{"formula": "Sn2Au2CuAg (100)", "sg": "Immm", "case": "8.1 Å film", "xc": "PW91", "remark": "doubtful: it includes the strain energy of another functional's geometry", "E_surf [J m⁻²]": 0.82}
{"formula": "ZnHg2Be (001)", "sg": "P21", "case": "12.6 Å film", "xc": "PW91", "remark": "doubtful: it includes the strain energy of another functional's geometry", "E_surf [J m⁻²]": -0.06}
{"formula": "In2NiCo (110)", "sg": "P4/mmm", "case": "8.6 Å film", "xc": "MACE-MPA-0 (machine-learned potential)", "E_surf [J m⁻²]": 0.97}
{"formula": "YScN2", "sg": "C2/m", "case": "(010) surface, 8.3 Å film", "xc": "PW91", "remark": "doubtful: it includes the strain energy of another functional's geometry", "E_surf [J m⁻²]": 2.35}
{"formula": "MoW (100)", "sg": "Cmmm", "case": "9.5 Å film", "xc": "rev-vdW-DF2", "remark": "doubtful: it includes the strain energy of another functional's geometry", "E_surf [J m⁻²]": 3.91}
{"formula": "Mo3CrC2N2 (11-20)", "sg": "P-3m1", "case": "5.7 Å film", "xc": "LDA", "remark": "doubtful: it includes the strain energy of another functional's geometry", "E_surf [J m⁻²]": 3.43}
{"formula": "arsenopyrite (FeAsS)", "case": "(100) facet, 10.4 Å film", "xc": "PBEsol", "remark": "doubtful: it includes the strain energy of another functional's geometry", "E_surf [J m⁻²]": 1.55}
{"formula": "Na4SbVAs4", "sg": "I222", "case": "(010) surface, 7.0 Å film", "xc": "PET-MAD-S 1.6 (machine-learned potential)", "E_surf [J m⁻²]": 0.38}
{"formula": "Si3C2Ge", "sg": "C2221", "case": "(110) surface, 13.6 Å film", "xc": "PBEsol", "E_surf [J m⁻²]": 1.37}
{"formula": "Ni2PI (010)", "sg": "Cm", "case": "5.6 Å film", "xc": "PBE", "E_surf [J m⁻²]": 0.59}
{"formula": "antifluorite Li2Te (110)", "sg": "Fm-3m", "case": "11.5 Å film", "xc": "PBE", "E_surf [J m⁻²]": 0.32}
{"formula": "Al5Cd2 (100)", "sg": "I4/mmm", "case": "5.9 Å film", "xc": "PW91", "remark": "doubtful: it includes the strain energy of another functional's geometry", "E_surf [J m⁻²]": 0.68}
{"formula": "GeSi4C (010)", "sg": "Imm2", "case": "7.3 Å film", "xc": "PBEsol", "E_surf [J m⁻²]": 1.32}
{"formula": "In2GaAlSb4", "sg": "Cm", "case": "(010) surface, 9.1 Å film", "xc": "PET-OMAD-S+D3(BJ) (machine-learned potential)", "E_surf [J m⁻²]": 0.71}
{"formula": "Hf2MgN3I (110)", "sg": "P4/mmm", "case": "11.2 Å film", "xc": "PBE", "E_surf [J m⁻²]": 0.50}
{"formula": "MnZn", "sg": "Pm-3m", "case": "(110) surface, 8.3 Å film", "xc": "SevenNet-0 (machine-learned potential)", "E_surf [J m⁻²]": 1.15}
{"formula": "MoSi2-type Ni2Ta (110)", "case": "6.7 Å film", "xc": "MACE-MPA-0 (machine-learned potential)", "E_surf [J m⁻²]": 1.97}
{"formula": "L10 MnGa", "sg": "P4/mmm", "case": "(110) surface, 7.7 Å film", "xc": "PBE", "E_surf [J m⁻²]": 1.44}
{"formula": "PtNi (11-20)", "sg": "R-3m", "case": "6.7 Å film", "xc": "SevenNet-0 (machine-learned potential)", "E_surf [J m⁻²]": 2.04}
{"formula": "baddeleyite-type NbNO", "sg": "P21/c", "case": "(001) surface, 5.1 Å film", "xc": "LDA", "remark": "doubtful: it includes the strain energy of another functional's geometry", "E_surf [J m⁻²]": 1.87}
{"formula": "t-HfO2 (100)", "case": "8.9 Å film", "xc": "PBEsol", "E_surf [J m⁻²]": 1.64}
{"formula": "Te (0001)", "sg": "P3121", "case": "10.0 Å film", "xc": "r²SCAN", "E_surf [J m⁻²]": 0.38}
{"formula": "wurtzite ZnTe (11-20)", "case": "8.6 Å film", "xc": "PBE", "remark": "doubtful: it includes the strain energy of another functional's geometry", "E_surf [J m⁻²]": 0.19, "experiment": "ZnTe (F-43m): surface energy = 0.56 J/m² ((110) face, fracture energy, fracture experiments)"}
{"formula": "NbAlO4 (010)", "sg": "Pnc2", "case": "11.5 Å film", "xc": "PBE", "remark": "doubtful: it includes the strain energy of another functional's geometry", "E_surf [J m⁻²]": 1.70}